Calculated properties

Crystal, Theory, Remark, ΔV_T [V], Thickness added by the inserted layer [Å], Energy per cation relative to the crystalline oxide [eV]
amorphous SiO2/HfO2 with an oxide layer of 75% P and 25% B, r2SCAN, a learned potential made the glass, -0.615, 3.48, -0.553
a-SiO2/a-HfO2 heterostructure with a ternary oxide interlayer of 75 cation% Ba and 25 cation% Al, r2SCAN, a learned potential made the glass, -1.10, 2.83, -1.11
amorphous SiO2/HfO2 with an oxide layer of 75% U and 25% Nd, r2SCAN, a learned potential made the glass, -0.232, 3.78, 0.071
a-SiO2/a-HfO2 heterostructure with a ternary oxide interlayer of 50 cation% Ga and 50 cation% Sc, r2SCAN, a learned potential made the glass, -0.052, 2.08, 0.263
a-SiO2/a-HfO2 heterostructure with a ternary oxide interlayer of 50 cation% Nb and 50 cation% Ta, r2SCAN, a learned potential made the glass, -0.201, 3.36, 0.111
a-SiO2/a-HfO2 heterostructure with a ternary oxide interlayer of 50 cation% Mo and 50 cation% Y, r2SCAN, a learned potential made the glass, -0.226, 3.54, -0.295
a-SiO2/a-HfO2 heterostructure with a ternary oxide interlayer of 75 cation% Sc and 25 cation% P, r2SCAN, a learned potential made the glass, -0.219, 2.54, -0.122
a-SiO2/a-HfO2 heterostructure with a ternary oxide interlayer of 50 cation% Mg and 50 cation% Ti, r2SCAN, a learned potential made the glass, -0.203, 1.97, 0.163
amorphous SiO2/HfO2 with an oxide layer of 75% Na and 25% Ba, r2SCAN, a learned potential made the glass, -1.51, 2.00, -1.28
a-SiO2/a-HfO2 heterostructure with a ternary oxide interlayer of 50 cation% Sr and 50 cation% U, r2SCAN, a learned potential made the glass, -0.443, 3.32, -0.566
a-SiO2/a-HfO2 heterostructure with a ternary oxide interlayer of 50 cation% Cs and 50 cation% V, r2SCAN, a learned potential made the glass, -1.32, 3.79, -1.51
a-SiO2/a-HfO2 heterostructure with a ternary oxide interlayer of 50 cation% Lu and 50 cation% Mo, r2SCAN, a learned potential made the glass, -0.122, 3.49, -0.100
a-SiO2/a-HfO2 heterostructure with a ternary oxide interlayer of 75 cation% Mo and 25 cation% Sr, r2SCAN, a learned potential made the glass, -0.410, 4.03, -0.687
amorphous SiO2/HfO2 with an oxide layer of 75% Ba and 25% Pa, r2SCAN, a learned potential made the glass, -0.950, 3.20, -1.20
a-SiO2/a-HfO2 heterostructure with a ternary oxide interlayer of 75 cation% Sc and 25 cation% Eu, r2SCAN, a learned potential made the glass, -0.112, 2.26, 0.075
amorphous SiO2/HfO2 with an oxide layer of 75% Sc and 25% Bi, r2SCAN, a learned potential made the glass, -0.292, 2.37, 0.053